Simulation summary

We ran RPBE on an ordered alloy with Cu on 1 of 16 W sites in W [Im-3m] (neutral W15Cu cell of symmetry Pm-3m, in tension along [100], other stresses relaxed) and found that its true tensile stress (at 15% tensile strain) is 21.3 GPa and its true tensile stress (at 17.5% tensile strain) is 19.1 GPa.
When cyclo[CH2CH2CH2CH2CH2CH2CH2CH2]* dissociating to cyclo[CH2CH2CH2CH2CH2CH2CH2CH]* + H* on the θ-phase CuAl2(101) surface with Al/Cu termination is calculated with rev-vdW-DF2 (remark: not checked against measurements), the reaction energy (each species adsorbed separately) is 0.19 eV.
We ran HISS on a threefold-coordinated Ge atom with one dangling bond and three Ge neighbours, near the interface between SiO2 and Ge(001) (0.7 Å into the Ge from interface 1, total charge 0, reaction: Ge• + HCl → Ge-Cl + H) (remark: one path at one site in one model; the released atom ends up bonded, not free; an end point may not be fully relaxed; not checked against measurements) and found that its energy of the final state relative to the neutral dangling bond alone and HCl in the gas is 0.73 eV.
We ran B3LYP-D4/C-PCM with no outer waters on aqueous [Ge(C2H3NO2)(OH)3]⁻ (trigonal bipyramidal, singlet, ligand bound by 1 O on N and 1 carbonyl O; ligand, in any protonation state: acetohydroxamate) and found that its bond length from Ge to the ligand's O on N is 1.856 Å, its bond length from Ge to the ligand's carbonyl O is 1.966 Å, its shortest bond length from Ge to hydroxide is 1.810 Å and its longest bond length from Ge to hydroxide is 1.848 Å.
When the band of the symmetric N-H stretch of NH2 bonded to Si (one mode per cell) at the reacting site after the step N-H* + HfCl4 → N-HfCl3* + HCl on β-Si3N4(0001) with 6.0 NH2/nm² and 6.0 NH/nm² (1.5 nm² cell) is calculated with DFT (PBEsol) (remark: the product may have lower forms), the mean length of the stretching bonds is 1.019 Å.
We ran r2SCAN+rVV10 on the reaction H* + H* → H2(g) (recombinative desorption) at two neighbouring top atoms (Ga-H and Ga-H) on H-covered In0.25Ga0.75N(0001) (H on three top atoms in four, 1.11 nm² cell) (remark: one random arrangement of the alloy) and found that its zero-point correction to the activation barrier is -0.09 eV and its zero-point correction to the reaction energy (to the separated products) is -0.15 eV.
When HNMe2 adsorbed on GaN(10-10), with one OH on each top Ga and one H on each top N (coverage 1.01 per nm², intact) is calculated with r2SCAN+rVV10, the deformation energy of the surface is 0.15 eV, the deformation energy of the adsorbate is 0.01 eV, the interaction energy of the deformed adsorbate and surface is -0.86 eV and the nonlocal dispersion term of the adsorption energy is -0.20 eV.
When a defect pair of S on the C site and Mg on the Si site in 4H-SiC [P63mc] (in its lowest form at each charge) is calculated with HSE06 hybrid DFT (remark: not checked against measurements), the change in formation energy at a hydrostatic volume change of -1.5% (charge 0) is 339 meV, the change in formation energy at a hydrostatic volume change of +1.5% (charge 0) is -333 meV, the change in formation energy at -2% biaxial strain in the (001) plane (charge 0) is 986 meV, the change in formation energy at +2% biaxial strain in the (001) plane (charge 0) is -967 meV, the change in formation energy at -1% strain under uniaxial stress along [100] in the most favourable orientation (charge 0) is 190 meV and the change in formation energy at +1% strain under uniaxial stress along [100] in the most favourable orientation (charge 0) is -196 meV.
We ran HSE06 hybrid DFT on a defect pair of a vacant O site and Ca on the Y site in cubic Y2O3 (charge 0, spin 1/2, on the Y site with 6 O at a mean 2.28 Å, about C1 symmetry, nucleus: O with 4 Y at 2.25 to 2.32 Å, 4.54 Å from the atom with the most spin) and found that its net p spin on the atom (in its PAW sphere) is 0.010 electrons.
We ran LAK on r2SCAN geometries on an In atom (bonded to 6 O; 3.05 Å from the defect) at interstitial H (charge +1; as a hydroxyl; nearest metals Ga at 2.4 Å, In at 2.6 Å, Ga at 2.8 Å, Ga at 2.9 Å and In at 3.0 Å) in amorphous indium-gallium oxide (2:1 In:Ga) (remark: such values missed their lab check, which had only other elements; a learned potential made the glass) and found that its quadrupole coupling C_Q of ¹¹⁵In is 224 MHz.
When an O atom (bonded to 2 In, 1 Ga and 1 Zn; 3.51 Å from the defect) at an O vacancy (charge 0; the missing O was bonded to 1 In, 1 Ga and 1 Zn; nearest metals Zn at 1.5 Å, Ga at 1.7 Å, In at 2.5 Å, In at 3.1 Å and Ga at 3.4 Å) in In-Ga-Zn oxide (amorphous, 3:2:1 metal atomic ratio) is calculated with r2SCAN meta-GGA (remark: not checked against measurements; a learned potential made the glass; with the core hole its sign may differ), the initial-state O 1s binding-energy shift (relative to its element's mean in the defect-free film) is 0.51 eV and the initial-state O 1s binding-energy shift (relative to the same atom without the defect) is -0.02 eV.
We ran r2SCAN+rVV10 on a shorted capacitor of wurtzite Al0.67Sc0.33N (0001) between Mo(110) electrodes (8 cation planes thick, ordered alloy with zigzag chains of the rarer cation, bcc Mo strained to fit the film, single domain, with 1/3 O added for each outermost cation at its top interface, polarized away from the top interface, planes counted from the interface that the polarization points away from) (remark: not checked against measurements; an interface reacted) and found that its out-of-plane polar cation-anion offset in cation plane 1 is 0.94 Å, its out-of-plane polar cation-anion offset in cation plane 2 is 0.51 Å, its out-of-plane polar cation-anion offset in cation plane 3 is 0.51 Å, its out-of-plane polar cation-anion offset in cation plane 4 is 0.51 Å, its out-of-plane polar cation-anion offset in cation plane 5 is 0.51 Å and its out-of-plane polar cation-anion offset in cation plane 6 is 0.51 Å.
We ran r2SCAN meta-GGA on a W interstitial defect in C-type Sc2O3 (in the lowest form on its migration path) (remark: the supercell may bias an open shell's anisotropy; not checked against measurements) and found that its lowest principal value of the elastic dipole (positive if it expands the crystal) (charge +2, Fermi level at the valence band top) is 13.7 eV, its middle principal value of the elastic dipole (positive if it expands the crystal) (charge +2, Fermi level at the valence band top) is 16.3 eV and its highest principal value of the elastic dipole (positive if it expands the crystal) (charge +2, Fermi level at the valence band top) is 17.9 eV.
We ran r2SCAN meta-GGA on an O atom (bonded to 3 In; 3.68 Å from the defect) at interstitial H (charge -1; as a hydroxyl; nearest metals In at 2.5 Å, In at 2.7 Å, In at 2.9 Å, In at 2.9 Å and In at 3.1 Å) in glassy In2O3 (remark: such values missed their lab check; a learned potential made the glass; the structure isn't a minimum in HSE06; it may ionize in a larger cell; metals trap two of the electrons, and in HSE06 such forms are almost never as stable as charge +1) and found that its quadrupole coupling C_Q of ¹⁷O is 5.55 MHz and its field-gradient asymmetry η is 0.22.
When Y on the Ti site in anatase (TiO2) (net spin 1 μB at charge 0 and 0 μB at charge -1) is calculated with DD-r2SCAN (remark: the same atoms are lower as another defect; such barriers missed their lab check, and real ones can be far lower), the classical capture barrier from the configuration-coordinate curves (electron capture at charge 0) is 0.30 eV.
We ran r2SCAN meta-GGA on a defect pair of Hf on the Al site and Hf on the Al site in sapphire (Al2O3) (charge -2) (remark: such values missed their lab check) and found that its initial-state O 1s binding-energy shift from the perfect crystal (one atom 3.6 Å from the defect's centre, the 3rd highest in value of 3 sorts there) is -1.12 eV, its initial-state O 1s binding-energy shift from the perfect crystal (one atom 3.6 Å from the defect's centre, the 2nd highest in value of 3 sorts there) is -0.91 eV, its initial-state O 1s binding-energy shift from the perfect crystal (one atom 3.6 Å from the defect's centre, the highest in value of 3 sorts there) is -0.78 eV, its initial-state O 1s binding-energy shift from the perfect crystal (one atom 4.4 Å from the defect's centre) is -1.29 eV, its initial-state O 1s binding-energy shift from the perfect crystal (one atom 4.8 Å from the defect's centre) is -1.58 eV and its initial-state O 1s binding-energy shift from the perfect crystal (one atom 5.1 Å from the defect's centre) is -1.44 eV.
When the aqueous cleavage of the Si-O bond of Si(OH)3-OAs(OH)2 (a cluster model of arsenic-doped oxide) by F⁻ with NH4⁺ (3 further explicit waters, etchant at 1 mol/L, its parts already together, associative path) is calculated with ωB97M-V/C-PCM//B3LYP-D4 (remark: this method missed its lab check), the Gibbs energy barrier at 25 °C (largest rise from the reactants or any minimum reached first) is 40.1 kJ/mol and the log10 of the Eyring rate per bond in s⁻¹ (25 °C, 1 mol/L of preassociated etchant) is 5.8.
We ran LAK ΔSCF on r2SCAN geometries on a C atom (bonded to 6 Ti at 2.02 to 2.10 Å; 2.9 Å from the defect's centre; 2.0 Å into the electrode from the electrode's other outer plane) at interstitial H (4.1 Å into the electrode from the electrode's outer plane) in a stack of monoclinic HfO2(001) sandwiched between Ti3AlC(001) electrodes (remark: atoms' shifts narrowly missed their lab check; one small model of the interface; the stack's own moments are left out) and found that its core-level C 1s binding-energy shift (relative to the same atom without the defect) is 0.02 eV.
We ran HISS on an O-for-N substitution at a dangling-bond N back-bonded to two Si, near the Si3N4/GaN interface on the polar faces (2.7 Å into the amorphous Si3N4 from interface 1, the Ga face, (0001), of GaN against Si3N4) (remark: one site in one model; not checked against measurements) and found that its passivation reaction energy (negative if exothermic) exchanging atoms with O2 molecules and N2 molecules (Fermi level at mid-gap of GaN) is -4.87 eV.
We ran binary-encounter-Bethe (BEB) theory on Hartree-Fock orbitals with an ωB97M-V threshold on gaseous BCl2(OH) (name: dichloro(hydroxy)borane) (remark: this method missed its lab check) and found that its peak total electron-impact ionization cross section is 9.00 Å².
When a Zn atom (neighbours O at 1.93, 1.93 and 2.08 Å; nearest metal Zn at 2.64 Å; 1.68 Å from the defect) with the most spin in its sphere at an O vacancy with one H 2.3 Å away (charge 0; as H on metal; the missing O was bonded to 1 In and 3 Zn; the metals nearest to the vacant site are Zn at 1.7 Å, Zn at 1.8 Å, Zn at 1.8 Å, In at 2.3 Å and Ga at 3.6 Å) in In-Ga-Zn oxide (amorphous, 1:1:4 metal atomic ratio) is calculated with r2SCAN meta-GGA (remark: a learned potential made the glass; it may ionize in a larger cell; this form is never the stable one in HSE06), the net s spin on the atom (in its PAW sphere) is 0.046 electrons, the net p spin on the atom (in its PAW sphere) is 0.060 electrons and the net d spin on the atom (in its PAW sphere) is 0.014 electrons.
When an extra Co atom in amorphous La2O3 (charge +3, Fermi level at mid-gap, mean over cells' lowest sites) is calculated with HSE06 on r2SCAN geometries (remark: not checked against measurements; a learned potential made the glass; charge or spin leaves the guest in some cells; the glass settled further in some cells), the solution energy (against a free Co atom) is -2.63 eV.
We ran PBEsol on r2SCAN geometries on substitutional Hf in Ti [P63/mmc] (remark: not checked against measurements) and found that its solution energy (against bulk Hf) is 0.15 eV.
When the aqueous oxidation of the Si-C bond of Si(OH)F2-CH2SiH3 (a cluster model of SiC or SiCO) by H2O2 (3 further explicit waters, etchant at 1 mol/L, multistep oxidation) is calculated with DLPNO-CCSD(T)/CBS//B3LYP-D4 plus ωB97M-V/SMD solvation (remark: this method missed its lab check), the Gibbs energy of the reactant complex relative to the separated reactants (25 °C) is 26.8 kJ/mol, the Gibbs energy of the intermediate relative to the separated reactants (adduct, 25 °C) is 73.2 kJ/mol, the Gibbs energy of the second transition state relative to the separated reactants (C-O forms, Si-C breaks, O-O breaks and H transfer, 25 °C) is 132.9 kJ/mol and the Gibbs energy of the product complex relative to the separated reactants (25 °C) is -299.9 kJ/mol.